First-principles data

| Formula | Symmetry | Case | Theory | Remark | Result |
|---|---|---|---|---|---|
| TaNb₁₄Mo | P4/mmm | neutral point defect V_Nb (site 2 of 5), 32-atom cell, from the pure elements | AM05 | doubtful: it includes the strain energy of another functional's geometry | formation energy 3.05 eV |
| NbWMn₄ | F4̄3m | neutral point defect Nb_W, 24-atom cell, from the pure elements | PET-OMat-S (machine-learned potential) | - | formation energy -0.22 eV |
| RuPN | Pmn2₁ | - | WC | doubtful: the gap is so narrow that the bands may be crossed or inverted | calculated band gap 0.04 eV |
| Cd₄Hg₂SSe₅ | R3 | point defect Al_Hg (site 1 of 2), 1 in 4 | HSE06 | doubtful: it includes the strain energy of another functional's geometry | substitution energy -0.63 eV |
| SiC₂N₄ | Pn3̄m | point defect Ni_C, 1 in 16 | revPBE0 | doubtful: the cell isn't fully relaxed | calculated widest gap near the Fermi level 3.355 eV; calculated gap between filled and empty levels 3.123 eV |
| (112̄0)-oriented MgZn₂SSe₂ surface | P3m1 | 8.0 Å film | LDA | - | electron affinity 4.01 eV |
| Mg₃ZnHf₄N₈ | C2 | - | SevenNet-0+D3(BJ) (machine-learned potential) | - | formation energy -1.34 eV per atom |
| Cu₃VSe₂Te₂ | Cmm2 | neutral vanadium antisite on the Te site, 32-atom cell | PBEsol | - | calculated gap between filled and empty levels 0.064 eV |
| MgYAg₆ | C2/m | - | LDA | - | density of states within about 0.4 eV of the Fermi level 0.389 states/eV per atom |
| (1 0 0)-oriented SrMgAg surface | Pnma | 7.7 Å film | r²SCAN+D4 | - | calculated band gap 0.00 eV |
| TaFeAs | P6̄2m | - | PET-OMat-S (machine-learned potential) | - | formation energy -0.31 eV per atom |
| Sc2NbSi2 | P4/mbm | W substituting for Nb, 1 in 6 | HSE06 | doubtful: it includes the strain energy of another functional's geometry | substitution energy 0.58 eV |
| MnPt₃Al₂ | P4/mmm | point defect Co_Pt (next to 8 Al and 4 Pt), 1 in 12 | r²SCAN | - | lattice constant a 2.880 Å; lattice constant c 10.36 Å; mean distance from the doped site to its 12 nearest neighbours 2.683 Å; change in volume per atom -1.089 % |
| TiPt₁₂In₃ | P4/mmm | neutral point defect V_In (site 2 of 2), 32-atom cell, from the pure elements | MACE-MPA-0 (machine-learned potential) | - | formation energy 2.54 eV |
| InAl₃AsP₃ | Pmm2 | - | GFN1-xTB (tight binding) | - | bulk modulus 68 GPa |
| CdHgZn₂S₄ | I4̄ | - | PBEsol | doubtful | mean electronic relative permittivity 7.173; long-wavelength refractive index (mean over directions) 2.678 |
| La₄YSe₅ | I4/m | - | SevenNet-l3i5 (machine-learned potential) | without LO-TO splitting | highest zone-center phonon 178 cm⁻¹ |
| KHgC₂N₂I | Cmcm | point defect Ga_Hg, 1 in 6 | r²SCAN | - | lattice constant a 4.449 Å; lattice constant b 15.89 Å; lattice constant c 9.831 Å; mean distance from the doped site to its 2 nearest neighbours 1.988 Å; change in volume per atom -0.484 % |
| CdCoOS | - | film, in (100) orientation,, about 11 Å thick (on the ordered crystal's own axes), with Pb for the outermost Cd | BEEF-vdW | doubtful: the cells may differ in a second way, such as a distortion that only some of them made, so their differences needn't come from the stated change | work function 4.63 eV |
| (1 0 0)-oriented Ta₄Rh₅ surface | I4/mmm | 16.8 Å film | BEEF-vdW | - | density of states within about 0.2 eV of the Fermi level 0.844 states/eV per atom |
| (0 1 0)-oriented TiW surface | Cmme | 6.8 Å film | TASK | - | work function 4.38 eV |
| (0 1 0)-oriented Ca₂PtAu surface | Amm2 | 3.9 Å film | rev-vdW-DF2 | doubtful: it includes the strain energy of another functional's geometry | surface energy 0.96 J/m² |
| (1 0 0)-oriented BaAg₂HfSe₄ surface | I222 | 10.0 Å film | sX-LDA | - | calculated band gap 1.32 eV |
| Mg₆Pt₅Ag | - | film, in (001) orientation,, about 14 Å thick ({101} on the underlying tetragonal axes), with Cd for the outermost Mg | PBEsol | - | work function 4.60 eV |